Computed values

[PET-OMAD-S (machine-learned potential)] Zr2VB4 (Immm), +2.4% biaxial strain in the (001) plane, other dimensions held: lowest optical phonon frequency at Γ (imaginary shown as negative) = 179.2 cm-1